{"formula": "ordered In0.5Sc0.5N", "sg": "P4/mmm", "xc": "DFT-PBE", "shear modulus (Hill average) [GPa]": 111.4, "Young's modulus (Hill average) [GPa]": 276.4, "elastic constant C11 [GPa]": 354.1, "elastic constant C12 [GPa]": 67.01, "elastic constant C13 [GPa]": 120.0}
{"formula": "Ga5PAs4", "sg": "Cm", "xc": "GFN1-xTB (tight binding)", "shear modulus (Hill average) [GPa]": 30.24, "Young's modulus (Hill average) [GPa]": 77.38, "Poisson's ratio (Hill average)": 0.280, "Vickers hardness (empirical estimate) [GPa]": 4.566, "longitudinal speed of sound in a polycrystal [km/s]": 4.555, "transverse speed of sound in a polycrystal [km/s]": 2.520}
{"formula": "NaLiTa2O6", "sg": "Fm-3m", "case": "at 2.5 GPa", "xc": "PET-OMat-S (machine-learned potential)", "shear modulus (Hill average) [GPa]": 108.3, "Young's modulus (Hill average) [GPa]": 276.5, "elastic constant C11 [GPa]": 465.6, "elastic constant C12 [GPa]": 76.62, "elastic constant C44 [GPa]": 71.62, "Poisson's ratio (Hill average)": 0.277}
{"formula": "BaSrHf2O6", "sg": "Fm-3m", "xc": "MACE-MPA-0 (machine-learned potential)", "shear modulus (Hill average) [GPa]": 98.66, "Young's modulus (Hill average) [GPa]": 246.1, "elastic constant C11 [GPa]": 316.9, "elastic constant C12 [GPa]": 84.76, "elastic constant C44 [GPa]": 88.49, "Poisson's ratio (Hill average)": 0.247}
{"formula": "ordered Si0.5Sn0.5", "sg": "P3m1", "xc": "GFN1-xTB (tight binding)", "shear modulus (Hill average) [GPa]": 19.48, "Young's modulus (Hill average) [GPa]": 51.84, "elastic constant C11 [GPa]": 71.02, "elastic constant C12 [GPa]": 31.56, "elastic constant C13 [GPa]": 39.80, "elastic constant C33 [GPa]": 108.0}
{"formula": "KBa3Ru2O9", "sg": "P6_3/mmc", "xc": "DFT-PBE", "shear modulus (Hill average) [GPa]": 28.27, "Young's modulus (Hill average) [GPa]": 70.71, "elastic constant C11 [GPa]": 111.9, "elastic constant C12 [GPa]": 47.45, "elastic constant C13 [GPa]": 24.48, "elastic constant C33 [GPa]": 51.28}
{"formula": "Si3Ge2Sn", "sg": "P3m1", "xc": "DFT-PBEsol", "shear modulus (Hill average) [GPa]": 47.85, "Young's modulus (Hill average) [GPa]": 117.6, "elastic constant C11 [GPa]": 141.5, "elastic constant C12 [GPa]": 39.70, "elastic constant C13 [GPa]": 32.98, "elastic constant C33 [GPa]": 155.8}
{"formula": "InGaPAs", "sg": "R3m", "case": "on the lattice of InGaPSb", "xc": "PET-OMat-S (machine-learned potential)", "shear modulus (Hill average) [GPa]": 30.65, "Young's modulus (Hill average) [GPa]": 69.71, "elastic constant C11 [GPa]": 75.66, "elastic constant C12 [GPa]": 13.01, "elastic constant C13 [GPa]": 6.44, "elastic constant C33 [GPa]": 85.17}